At the DFT-PBEsol level, the (100) surface plane of Ge3C in Imm2 (film thickness 9.3 Å) shows a density of states within about 0.2 eV of the Fermi energy of 0.378 states/eV per atom.
At the DFT-r2SCAN level, the (110) surface plane of D03 V3Al (film thickness 8.5 Å) shows a density of states within about 0.2 eV of the Fermi energy of 0.877 states/eV per atom.